crystal & method & intra-adsorbate Si–Cl bond length [angstrom] \\
\hline
SiClCH2CHCH2 adsorbed on Si-terminated CoSi2(111) & rev-vdW-DF2 & 2.10 \\